Computed values

Formula  Symmetry  Case  Method  Remark  Result
Ba₇Sb₃N₂  I4/mmm, #139  -  DFT (r2SCAN)  -  density of states within about 0.4 eV of the Fermi level 0.602 states/eV per atom
Ti₃CrCN  Amm2, #38  spins up-up-down  DFT (r2SCAN)  -  density of states within about 0.4 eV of the Fermi level 0.478 states/eV per atom; spin polarisation near the Fermi level -1.70 %; largest spin moment on one atom 1.255 μB
ScTiCu₄In₂  P4/mmm, #123  P4/mmm order with 67% unlike pairs  DFT (r2SCAN)  -  density of states within about 0.4 eV of the Fermi level 0.712 states/eV per atom; energy relative to the P4/mmm order with 100% unlike pairs 170.1 meV/atom
WMoC  Pca2₁, #29  +1.6% uniaxial strain along [001]  r2SCAN+rVV10  -  density of states within about 0.4 eV of the Fermi level 0.497 states/eV per atom; energy relative to the unstrained cell 3.921 meV/atom; uniaxial stress, positive in tension 6.347 GPa
Co₂Pt₃Pd₂  C2/m, #12  spins alternating (010) planes  DFT (r2SCAN)  doubtful: the cell isn't fully relaxed  density of states within about 0.4 eV of the Fermi level 1.103 states/eV per atom; largest spin moment on one atom 2.243 μB
ZrCrNi₄Te₆  Pm, #6  -  r2SCAN+rVV10  doubtful  density of states within about 0.4 eV of the Fermi level 0.685 states/eV per atom; spin polarisation near the Fermi level 21.99 %; largest spin moment on one atom 3.175 μB
Pt₉AuSn₂  P4/mmm, #123  +3% biaxial strain in the (001) plane  DFT (r2SCAN)  -  density of states within about 0.4 eV of the Fermi level 0.789 states/eV per atom; mean in-plane stress, positive in tension 4.204 GPa
LaY₃Si₄  Pm, #6  Amm2 order with 39% unlike pairs  MS0  -  density of states within about 0.4 eV of the Fermi level 0.559 states/eV per atom
NbV₂O₆  P4₂/mnm, #136  on the lattice of NbMo2O6  DFT (PBEsol)  -  density of states within about 0.4 eV of the Fermi level 0.531 states/eV per atom; spin polarisation near the Fermi level 69.57 %; largest spin moment on one atom 1.296 μB
Sc₄ZrS  C2/c, #15  -  DFT (PBEsol)  -  density of states within about 0.4 eV of the Fermi level 1.035 states/eV per atom
BaSrCo4P8  P4/mmm  +1% biaxial strain in the (001) plane  TM  -  density of states within about 0.4 eV of the Fermi level 0.565 states/eV per atom
Pb₂SnSi₃C₆  P1, #1  -  DFT (PBEsol)  -  density of states within about 0.4 eV of the Fermi level 0.154 states/eV per atom